DFT results

crystal	system	functional	remark	log10 of the reverse rate constant in s⁻¹ (250 °C)	log10 of the reaction probability per collision (250 °C)
clean (110) facet of W	reaction Mo(NtBu)2(NMe2)2 → Mo(NtBu)2(NMe2)* + NMe2* (Mo(NtBu)2(NMe2)2 = bis(tert-butylimido)bis(dimethylamido)molybdenum) at a full inhibitor layer of bis(dimethylamino)dimethylsilane (bound by SiMe2(NMe2)2 → SiC4H12N* + C2H6N*; 1.3 per nm²), less one molecule per cell,, 1.48 nm² slab cell, gas phase at 10 Pa	transition-state theory on r2SCAN+rVV10	not checked against measurements; an unconfirmed saddle; the inhibitors move aside, over an unknown barrier; with estimated vibrations	6.9	0.0